Computed values

r2SCAN gives Ti_Zr in C4HfZr3 [Pm-3m] (1 in every 12 substituted) a substitution energy of 0.52 eV. RPBE gives Ge substituting for Si in CaSnSiO5 [C2/c] (1 in 4) (remark: doubtful: it includes the strain energy of another functional's geometry) a substitution energy of 3.60 eV. PBE predicts that Fe substituting for Ti (site 3 of 3) in Ba2SrTi3O9 [Cm] (1 in 6) (remark: doubtful) has a substitution energy of 6.26 eV. PBEsol gives Zn_Al in Al2Si2Sr [P-3m1] (1 in every 12 substituted) a substitution energy of 0.45 eV.